Formula; Theory; Remark; Thermochemical reaction threshold ΔE(0 K) [eV]
RuO2 + Br⁻ channel of DEA to gaseous RuO2Br; r2SCAN-D4//ωB97X-D3(BJ); not checked against measurements; 0.08
Br⁻ + GeBr3⁺ ion-pair channel of gas-phase GeBr4 under electron impact; B2GP-PLYP-D3(BJ)//ωB97X-D3(BJ); not checked against measurements; 7.89